compound	space group	system	functional	remark	result	lab value
HfO2/SiO2 on Si0.75Ge0.25(001) pseudomorphically strained to Si	-	interstitial H (charge +1; 0.9 Å into the Si0.75Ge0.25 from the Si0.75Ge0.25/SiO2 interface at the channel's upper face; nearest its centre are H at 0.0 Å, Si at 1.6 Å and Si at 1.6 Å) in a stack	PBEsol on HSE06 geometries	atoms' shifts narrowly missed their lab check; one small model of the interface; the alloy is an ordered stand-in	initial-state ΔBE(Si 2p) due to the defect (avg. of 2 atoms, 1.6 Å from defect center) 1.03 eV; defect-induced initial-state O 1s CLS of a single atom at 2.4 Å from the centre of the defect 0.77 eV; defect-induced initial-state O 1s CLS of a single atom at 2.6 Å from the centre of the defect 0.80 eV; defect-induced initial-state Si 2p CLS of a single atom at 3.0 Å from the centre of the defect 0.31 eV; defect-induced initial-state Si 2p CLS of a single atom at 3.1 Å from the centre of the defect 0.32 eV; defect-induced initial-state O 1s CLS of a single atom at 3.2 Å from the centre of the defect 0.36 eV	-
2H-WSe2 (P63/mmc) with a substitutional P_Se density of 5.0×10²⁰ cm⁻³ (1.56% of the Se sublattice)	-	bulk layered crystal, periodic array of neutral dopants, at the undoped r2SCAN+rVV10 lattice, no spin-orbit coupling	TASK on r²SCAN+rVV10 geometries	not checked against measurements; the sampled k-points may miss some valleys	Fermi level position below the valence band maximum 0.237 eV; ε_c − ε_F 1.561 eV	-
single Ni adatom at a densely packed step edge of Mo(110)	-	-	transition-state theory on RPBE with r²SCAN+rVV10's prefactor	the same calculation in r2SCAN+rVV10 missed its lab check on barriers; the saddle is unconfirmed	jump rate per path over the step edge to the lower terrace at 25 °C 3.2 s⁻¹; jump rate per path over the step edge to the lower terrace at 100 °C 730 s⁻¹; jump rate per path over the step edge to the lower terrace at 250 °C 360000 s⁻¹; jump rate per path over the step edge to the lower terrace at 400 °C 1.1e+07 s⁻¹	-
a-Ga2O3	-	Ga atom (bonded to 5 O at 1.88 to 1.98 Å), defect-free, quenched sample 1	r2SCAN	such values missed their lab check; a learned potential made the glass; the sign means little, as η is near 1	⁷¹Ga NMR quadrupolar coupling parameter C_Q -18.2 MHz; asymmetry parameter η of the electric field gradient tensor 0.93	-
Si (Fd-3m) doped with 0.463 at.% substitutional Al (2.3×10²⁰ cm⁻³)	-	periodic array of neutral dopants, at the undoped r2SCAN lattice, no spin-orbit coupling	LAK on r²SCAN geometries	not checked against measurements	number of free holes per dopant atom 1	-
slab model of the orthorhombic Pbcn ZrO2 (100) surface (free-standing, 6 cation layers)	-	indexed on a 5.0 × 5.6 × 5.2 Å cell, with 2 H2O taken up on each face per 29 Å² cell	HSE06 on r²SCAN+rVV10 geometries	not checked against measurements; the Pbcn crystal isn't quite a minimum; sensitive to the arrangement of H	absolute vacuum-level difference between the two surfaces 0.00 eV; ΔIP vs. bare film (bulk VBM reference, mean of both surfaces) -2.00 eV	-
adsorbed ZrCl4 on Si(110):H with every surface Si site bearing one H	-	coverage 0.80 per nm², intact	rev-vdW-DF2//r²SCAN+rVV10	not checked against measurements	energy of adsorption, negative when adsorption is favorable -0.36 eV	-
initially bare wurtzite ZnO(10-10) after substituting 2 Br for each of 3.0 O per nm²	-	1.34 nm² cell	r²SCAN+rVV10	a rebuilt layer, which a real surface needn't reach	average Bader atomic charge before the modification, for lifted surface Zn bonded to 2 of the added Br 1.24 e; Bader charge after modification (mean), lifted surface Zn bonded to 2 added Br 1.16 e	-
2H-WS2 (P63/mmc) with a substitutional Cl_S density of 7.7×10²⁰ cm⁻³ (2.08% of the S sublattice)	-	bulk layered crystal, periodic array of neutral dopants, at the undoped r2SCAN+rVV10 lattice, no spin-orbit coupling	TASK on r²SCAN+rVV10 geometries	not checked against measurements; its carriers are neither clearly free nor bound; the conduction band edge is ill-defined	shift on doping of the fourth-lowest level into which the conduction band edge splits (majority spin) -0.009 eV; spectral weight of the fourth-lowest level into which the conduction band edge splits (majority spin) 21 %; shift on doping of the fifth-lowest level into which the conduction band edge splits (majority spin) 0.032 eV; spectral weight of the fifth-lowest level into which the conduction band edge splits (majority spin) 13 %	-
InP (001) (clean, 2x4 mixed-dimer reconstruction)	-	reaction SiH4(g) → SiH3* + H* (dissociative adsorption; SiH3 goes to the P atom and H to the In atom) at the two atoms of one dimer (bare In and bare P), 2.77 nm² cell	ωB97M-V//r²SCAN+rVV10	r2SCAN+rVV10 missed its lab check on barriers	activation barrier relative to the adsorbed state 0.95 eV; transition-state energy relative to the separated reactants 0.72 eV; E_a,rev 1.48 eV; overall activation energy, largest rise from any state to a later one 0.95 eV	-
bare TiN(100)	-	reaction [C6H6N]* + TiCl4 → Cl* + [C6H6N]TiCl3 at a full inhibitor layer of aniline (bound by aniline → C6H6N* + ½ H2; 4.5 per nm²), 1.78 nm² cell, gas at 10 Pa	transition-state theory on rev-vdW-DF2//r²SCAN+rVV10	not checked against measurements; from a constrained structure, not a true saddle; its electronic state is in doubt; the true top may be higher; with estimated vibrations	Arrhenius activation energy of the reaction from the adsorbed state at 250 °C 2.70 eV; log10 of the rate constant from the adsorbed state in s⁻¹ at 250 °C -15.0	-
missing O atom near the interface of amorphous HfO2 with amorphous In3GaZn2O8	-	2.8 Å into the amorphous In3GaZn2O8 from interface 2, at a site bonded to 3 In + 1 Zn, Fermi level at the VBM of amorphous In3GaZn2O8, against O2 molecules	HSE06	one site in one model; not checked against measurements	defect formation energy in charge state +1 1.80 eV; defect formation energy in charge state 0 3.91 eV	-
clean Ru(0001)	-	full inhibitor layer of methanesulfonic acid (bound by MeSO3H → CH3SO3* + ½ H2), 1.57 nm² cell, 5.7 molecules per nm²	r²SCAN+rVV10	-	electronic work function (eWF) 2.64 eV	-
gaseous AlCl(NMe2)	-	name: chloro(dimethylamido)aluminium	ωB97M-V//ωB97X-D3(BJ)	-	E(cation//cation) − E(cation//neutral) -1.01 eV; negative-ion energy change on relaxing from the neutral's geometry -0.46 eV	-
the gas-phase dissociation IrCp(CO)(PF3)⁺ → IrCp(CO)⁺ + PF3	-	-	ωB97M-V//ωB97X-D3(BJ)	not checked against measurements	ΔE of dissociation at 0 K 2.43 eV	-
MoP	P-6m2	(10-10) top surface, current in that plane and perpendicular to [0001], single crystal with fully diffuse surfaces	r²SCAN + a Boltzmann size-effect model	not checked against measurements; its bulk resistivity comes from a calculation that missed its lab check	resistivity at 295 K for a film thickness of 5 nm 23.0 μΩ·cm; resistivity at 295 K for a film thickness of 10 nm 18.0 μΩ·cm; resistivity at 295 K for a film thickness of 20 nm 15.2 μΩ·cm	-
dried amorphous SiO2 substrate with exposed, strained silicon sites and 1.4 × 10¹⁴ free OH groups per cm²	-	surface O atom (bonded to Si, and to Hf of the adsorbate; 0.2 Å below the adsorbate-free surface's top heavy atom) beside reacted HfI4 (inserted into a surface Si-O bond), coverage 0.69 per nm²	PBEsol ΔSCF on r²SCAN+rVV10 geometries	its lab check passed, but had no case like this; one small patch, and a learned potential made the glass; the surface is metastable, as it has a lower form; other products may be lower	BE(O 1s) relative to E_vac of the surface prior to adsorption (single-line experimental calibration) 537.15 eV; O 1s BE shift from the substrate signal -1.02 eV	-
amorphous Si3N4, surface groups: 4.3 NH2/nm² + 4.3 NH/nm²	-	TiBr4 adsorbed, 1.16 nm² cell	transition-state theory on rev-vdW-DF2//r²SCAN+rVV10	not checked against measurements; includes a surface proton's move; one patch of a glass that a learned potential made; the slab has a lower form	Arrhenius activation energy of molecular desorption at 250 °C 1.43 eV; log10 of the rate constant for non-dissociative desorption in s⁻¹ at 150 °C 0.7; log10 of the rate constant for non-dissociative desorption in s⁻¹ at 250 °C 4.0; log10 of the rate constant for non-dissociative desorption in s⁻¹ at 350 °C 6.2; log10 of the rate constant for non-dissociative desorption in s⁻¹ at 450 °C 7.8	-
3C-CSi	F-43m	La on the C site (LaC), charge +3, La relaxed off the site, no free-carrier scattering, 1e20 defects/cm³	HSE06 (partly with r²SCAN force constants) + T-matrix and Boltzmann transport	the same calculation in r2SCAN missed its lab check on dopants that give free carriers; the defect's scattering is probably a little low; may not be converged in the phonon mesh; from a small supercell, whose images affect the defect strongly	reduction in lattice thermal conductivity at 300 K 76 %; additional thermal resistivity at 300 K 5.8 m K/kW	-
O vacancy at the 180° domain wall on (010) in polar orthorhombic (Pca2₁) HfO2	-	with the tetragonal pattern reversed and the polar layers in register, which is locally Pbca, charge +2, defect at (0.25, 0.25, 0.25) of the non-polar parent's cell, 4-fold O site, one defect per 53 Å² of wall	PBEsol on r²SCAN+rVV10 geometries	not checked against measurements; uncorrected for its images' field, which can attract the wall	binding energy of the defect to the domain wall, positive for attraction -0.003 eV; defect energy offset between the two domains, magnitude 0.000 eV	-
interstitial H defect in the near-interface region of a SiO2/4H-SiC(1-100) stack	-	2.9 Å into the 4H-SiC from interface 1, bonded to 1 C + 1 Si at charge +1, bonded to 3 Si at charge -1	HSE06	one site in one model; its depth differs with its charge; this method missed its lab check; includes rebonding	ΔQ (+1/-1) 4.9 amu^½ Å	-
clean Pt(111)	-	ordered monolayer of the thiol C18H38S (R-SH → RS* + ½ H2, R = octadecyl), 3.75 molecules per nm², 1 per cell	rev-vdW-DF2	this kind of calculation missed its lab check; such changes were mostly too negative	WF shift vs. uncoated substrate -2.10 eV	-
a-In–Ga–Zn–O with cation ratio In:Ga:Zn = 2:3:1	-	O atom (bonded to 1 In, 1 Ga and 1 Zn; 2.84 Å from the defect) at an O vacancy (charge 0; the missing O was bonded to 1 In and 2 Ga; nearest metals Ga at 1.4 Å, Ga at 1.7 Å, In at 2.3 Å, Ga at 3.5 Å and Zn at 3.6 Å)	r2SCAN	such values missed their lab check; a learned potential made the glass	¹⁷O QCC (C_Q) 2.98 MHz; asymmetry parameter η of the electric field gradient tensor 0.74	-
clean Cu(111)	-	reaction SiMe3(OMe) → C4H11OSi* + H* (by C-H scission; SiMe3(OMe) = methoxytrimethylsilane), 0.88 nm² cell	r²SCAN+rVV10	this method missed its lab check on barriers	activation energy from the adsorbed state 1.22 eV; transition-state energy relative to the separated reactants 0.53 eV	-
zinc-blende CdTe	F-43m	Fe on Cd's site	r²SCAN+rVV10 with HSE06 band edges	spin-orbit coupling matters here, and is left out; less sure for a partly filled d or f shell; this method missed its lab check	donor level (+/0) above E_v 0.44 eV; donor level (+/0) below E_c 1.14 eV	CdTe (F-43m): defect level above the valence band = 0.6 eV (for Fe, donor, isolated impurity), defect level above the valence band = 0.6 eV (for Fe, donor, isolated Fe impurity)
an isolated pair of neutral Ca and Tc atoms	-	lowest electronic state found, relative to the separate atoms	scalar-relativistic MP2	not checked against measurements	V(r = 1.3 Å) 27.70 eV; V(r = 2.2 Å) 0.303 eV	-
CO adsorbed on Si-terminated MnP-type RhSi(011) (axes b < a < c)	-	-	r²SCAN+rVV10//rev-vdW-DF2	the same calculation in rev-vdW-DF2 missed its lab check	E_ad (negative = bound) -1.32 eV; ΔE_form with CH4, H2O and H2 gases as the energy reference 1.75 eV	-
InN	P6_3mc	(0001) intrinsic stacking fault with ...ABABCACA... stacking, under 2% tensile biaxial strain in the plane, repeated every 51 Å	HSE06 on r²SCAN geometries	not checked against measurements	calculated BGN 0.064 eV; ΔE_v relative to the perfect crystal 0.022 eV; ΔE_c relative to the perfect crystal (positive = higher in energy) -0.042 eV; calculated band gap of the unfaulted crystal 0.573 eV	-
Si2Ta (10-10)	P6_422	outer planes as cut: Si2/Si/Ta2/Si at depths of 0.0/0.7/1.4/2.2 Å	RPBE//rev-vdW-DF2	not checked against measurements	work function 4.4 eV	Si2Ta (P6222): work function = 4.71 eV (298 K)
amorphous InGaZnO4	-	O atom (neighbours Ga at 1.88 Å (which has 4 O), Ga at 1.97 Å (5 O), Zn at 2.05 Å (4 O), Zn at 2.07 Å (4 O)), defect-free, quenched sample 4, 1 eV broadening, energy scale calibrated to ZnO's measured peak	LAK with a full core hole on r²SCAN geometries	such values missed their lab check; a learned potential made the glass	O K-edge absorption onset at a cross section of 0.25 Mb 532.75 eV; O K-edge XAS centroid (528–548 eV) 538.86 eV; location of the 1st of 2 maxima in the O K-edge absorption cross-section 535.0 eV; absorption peak position E_peak at the O K edge (peak 2 of 2) 541.3 eV	-
gaseous In(NHMe)	-	name: (methylamido)indium	PBE0-D3(BJ)//ωB97X-D3(BJ)	not checked against measurements; more diffuse functions might bind the anion more	adiabatic EA 0.18 eV; anion VDE 0.17 eV	-
SiClF2* → SiClF* + F* on the Si-terminated Mo5Si3(110) surface	-	-	optB88-vdW//rev-vdW-DF2	not checked against measurements	Δ_rE for separately adsorbed species 0.13 eV	-